ClO2BF4 in Cc by r2SCAN+rVV10 -> highest phonon frequency 1358 cm-1, highest longitudinal phonon frequency at gamma 1358 cm-1, mean phonon frequency 447 cm-1, Debye temperature of the mean phonon frequency 857 K, widest phonon gap 220 cm-1, zero point energy 83.1 meV/atom
NdEr3S6 in P21/m by r2SCAN meta-GGA -> highest phonon frequency 354 cm-1, highest longitudinal phonon frequency at gamma 354 cm-1, mean phonon frequency 186 cm-1, Debye temperature of the mean phonon frequency 356 K, widest phonon gap 9 cm-1, zero point energy 34.5 meV/atom
PtCaF6 in P-31c by r2SCAN meta-GGA -> highest phonon frequency 648 cm-1, highest longitudinal phonon frequency at gamma 648 cm-1, mean phonon frequency 291 cm-1, Debye temperature of the mean phonon frequency 559 K, widest phonon gap 211 cm-1, zero point energy 54.2 meV/atom
Pd3Mg2O8 in C2/m by r2SCAN meta-GGA -> highest phonon frequency 710 cm-1, highest longitudinal phonon frequency at gamma 710 cm-1, mean phonon frequency 405 cm-1, Debye temperature of the mean phonon frequency 776 K, widest phonon gap 0 cm-1, zero point energy 75.2 meV/atom
TaN in I41md by r2SCAN meta-GGA -> highest phonon frequency 615 cm-1, mean phonon frequency 379 cm-1, Debye temperature of the mean phonon frequency 726 K, widest phonon gap 228 cm-1, zero point energy 70.4 meV/atom, isochoric specific heat at 298 K 0.190 J/(g K)
Ag3SeF8 in C222 by r2SCAN meta-GGA (remark: has imaginary modes; may be too low, without LO-TO splitting) -> highest phonon frequency 508 cm-1
Mg3Si9B36C in R3m by r2SCAN meta-GGA -> highest phonon frequency 1092 cm-1, mean phonon frequency 608 cm-1, Debye temperature of the mean phonon frequency 1166 K, widest phonon gap 50 cm-1, zero point energy 113.1 meV/atom, isochoric specific heat at 298 K 0.885 J/(g K)
HgCu2GeSe3S in Cm by r2SCAN meta-GGA (remark: may be too low, without LO-TO splitting) -> highest phonon frequency 342 cm-1